When an In atom (bonded to 6 O; to 5 O without the defect; 3.02 Å from the defect) at an O vacancy with two H 3.5 and 4.1 Å away (charge 0; as two H on metals; the missing O was bonded to 1 In and 2 Ga; the metals nearest to the vacant site are Ga at 2.0 Å, In at 2.0 Å, Ga at 2.3 Å, In at 3.0 Å and In at 3.5 Å) in In-Ga-O in the amorphous phase (In:Ga at. ratio 1:2) is calculated with LAK on r2SCAN geometries (remark: such values missed their lab check, which had only other elements; a learned potential made the glass), the quadrupole coupling C_Q of ¹¹⁵In is -168 MHz.